Computed values

ScIrGa2 (Cmcm) by r²SCAN => states at the Fermi level per eV per atom of its element (Sc 3d) 0.78, states at the Fermi level per eV per atom of its element (Ir 5d) 0.49, states at the Fermi level per eV per atom of its element (Ga 4s) 0.034, states at the Fermi level per eV per atom of its element (Ga 4p) 0.36
CaCo2Si (R-3m) by r²SCAN => electrons per atom (filled shells, Co 3d) 7.9, band centre from the Fermi level (filled shells, Co 3d) -2.61 eV, electrons per atom (filled shells, Si 3p) 3.6, band centre from the Fermi level (filled shells, Si 3p) -3.50 eV
C4S8Ta8V (R-3m) by r²SCAN => largest spin moment within a sphere 2.17 μB
Cl8CsInPb2 (P-1) by r²SCAN+rVV10 => formation energy -1.60 eV per atom
K2Li4UO6 (P-3m1) by r²SCAN shifted to the HSE06 gap => refractive index at 589 nm (across c) 1.79, refractive index at 589 nm (along c) 1.78
YMnAl11 (C2/m) by r²SCAN => largest spin moment within a sphere 2.55 μB
CoN3Sr (C2/m) by r²SCAN => net magnetic moment 0.00 μB per atom
ferrous pyrophosphate (Fe2P2O7) (C2/m) by r²SCAN+U shifted to the HSE06 gap => onset of direct absorption at 1 per μm 3.95 eV, theoretical onset above band gap 0.19 eV, onset of direct absorption at 10 per μm 6.32 eV, direct absorption at 589 nm 0.00 per μm, efficiency of an ideal solar cell 0.5 μm thick by direct absorption 0.1 %